Calculated properties

Fe8Co7Ni (space group I4/mmm), neutral Ni-on-Co antisite (site 3 of 4), 32-atom cell by r²SCAN -> density of states within about 0.4 eV of the Fermi level 0.627 states/eV per atom, spin polarisation near the Fermi level -57.85 %, net spin moment of the cell 74.38 μB, largest spin moment on one atom 3.111 μB
MgCu2-type HfMo2, neutral hydrogen interstitial (H_{i}), 24-atom cell by r²SCAN -> density of states within about 0.4 eV of the Fermi level 0.498 states/eV per atom
cubic RhNiCuZn (space group F-43m, cubic) by r²SCAN -> density of states within about 0.4 eV of the Fermi level 1.203 states/eV per atom
tetragonal CaCoPdGe2 (space group I-4m2, tetragonal) by HSE -> density of states within about 0.4 eV of the Fermi level 0.349 states/eV per atom, spin polarisation near the Fermi level 2.47 %, largest spin moment on one atom 1.817 μB
trigonal SrY2S3 (space group P-3m1, trigonal) by GGA-PBEsol -> density of states within about 0.4 eV of the Fermi level 0.313 states/eV per atom
tetragonal YZn6Ga2 (space group P4/mmm, tetragonal), neutral gallium-on-yttrium antisite (Ga_{Y}), 36-atom cell by GGA-PBEsol -> density of states within about 0.4 eV of the Fermi level 0.270 states/eV per atom
trigonal HfTiSe3Te (space group P3m1, trigonal), bismuth dopant on a tellurium site (Bi_{Te}), 1 in 4 by r²SCAN+D3(BJ) -> density of states within about 0.4 eV of the Fermi level 0.386 states/eV per atom
Ti4Ru5Si (space group P4/mmm), neutral Ti-on-Ru antisite (site 1 of 3), 40-atom cell by BEEF-vdW -> density of states within about 0.4 eV of the Fermi level 0.411 states/eV per atom
δ-Al3Ni2, gallium dopant on a nickel site (Ga_{Ni}), 1 in 12 by AM05 -> density of states within about 0.4 eV of the Fermi level 0.246 states/eV per atom
Zr2AgAl (space group P4/mmm), Tl substituting for Al, 1 in 8 by r²SCAN -> density of states within about 0.4 eV of the Fermi level 0.733 states/eV per atom
tetragonal Ti3Nb2 (space group I4/mmm, tetragonal), neutral titanium vacancy (V_{Ti}) (next to 5 Nb and 5 Ti), 25-atom cell by r²SCAN -> density of states within about 0.4 eV of the Fermi level 1.300 states/eV per atom
orthorhombic Co3NiSi2 (space group Pmn21, orthorhombic), neutral nickel-on-silicon antisite (Ni_{Si}) (next to 8 Co and 2 Ni), 24-atom cell by r²SCAN -> density of states within about 0.4 eV of the Fermi level 0.605 states/eV per atom, spin polarisation near the Fermi level -40.05 %, net spin moment of the cell 13.7 μB, largest spin moment on one atom 1.401 μB
tetragonal CoPt6Ni5 (space group P4/mmm, tetragonal), neutral platinum-on-nickel antisite (Pt_{Ni}) (site 2 of 3), 48-atom cell by r²SCAN -> density of states within about 0.4 eV of the Fermi level 0.956 states/eV per atom, spin polarisation near the Fermi level -57.88 %, net spin moment of the cell 35.27 μB, largest spin moment on one atom 2.212 μB
triclinic Cu2C3S3 (space group P-1, triclinic), gallium dopant on a carbon site (Ga_{C}) (site 1 of 3), 1 in 12 by r²SCAN -> density of states within about 0.4 eV of the Fermi level 0.238 states/eV per atom
GeSi6C6Sn (space group Cm) by r²SCAN -> density of states within about 0.4 eV of the Fermi level 0.073 states/eV per atom
tetragonal Nb5Te4 (space group I4/m, tetragonal), lutetium dopant on a niobium site (Lu_{Nb}) (7-fold site), 1 in 15 by GGA-PBEsol -> density of states within about 0.4 eV of the Fermi level 0.594 states/eV per atom
orthorhombic V11Cr (space group Cmmm, orthorhombic) by HSE -> density of states within about 0.4 eV of the Fermi level 1.200 states/eV per atom
Pd2MgAl (space group P4/mmm) by AM05 -> density of states within about 0.4 eV of the Fermi level 0.371 states/eV per atom
orthorhombic In5N2PAs2 (space group Imm2, orthorhombic) by HSE -> density of states within about 0.4 eV of the Fermi level 0.021 states/eV per atom
orthorhombic Si2CGe (space group Pmc21, orthorhombic), aluminum dopant on a silicon site (Al_{Si}) (site 1 of 4), 1 in 16 by GGA-PBEsol -> density of states within about 0.4 eV of the Fermi level 0.161 states/eV per atom
monoclinic Ca3Pd4Sn2 (space group C2/m, monoclinic), silicon dopant on a tin site (Si_{Sn}), 1 in 8 by r²SCAN (remark: doubtful) -> density of states within about 0.4 eV of the Fermi level 0.421 states/eV per atom
MgZr3N (space group Pmmm), neutral B interstitial, 30-atom cell by r²SCAN -> density of states within about 0.4 eV of the Fermi level 0.509 states/eV per atom
monoclinic La2Pt2Ge3 (space group P21/m, monoclinic) by SOGGA -> density of states within about 0.4 eV of the Fermi level 0.423 states/eV per atom
tetragonal AgNi5Te8 (space group I-4m2, tetragonal) by SCAN+rVV10 -> density of states within about 0.4 eV of the Fermi level 0.610 states/eV per atom